First-principles data

AuSr₂ [#58] (+2.4% equibiaxial strain in (010)) was studied in PBEsol, where its density of states within about 0.2 eV of the Fermi level equals 0.587 states/eV per atom, its energy relative to the unstrained cell equals 3.988 meV/atom and its mean in-plane stress, positive in tension equals 0.589 GPa. Within r2SCAN, Ba2SrY4O9 [R3] is found to have an electron effective mass of 0.49 electron masses. Within HSE06+D3(BJ), WSTe [Pm] is found to have a highest zone-centre vibration of the computed cell of 422.2 cm⁻¹. Within HSE06+D3, Ga₂Mg₂S₅ [#164] is found to have a lowest optical phonon at the zone centre (negative if imaginary) of 40.97 cm⁻¹. NaLaOsH6 [F-43m] was studied in PBEsol+D3(BJ), where its bulk modulus equals 69 GPa. Within PET-MAD-S 1.6 (machine-learned potential), Cd₇MgSSe₇ [#156] is found to have a formation energy of -0.9 eV per atom. Within rev-vdW-DF2, Y₂N [#141] is found to have a density of states within about 0.2 eV of the Fermi level of 0.969 states/eV per atom. Within LDA, CdZnCuMgSe₄ [#82] (at a pressure of 2 GPa) is found to have a volume of 23 Å³ per atom.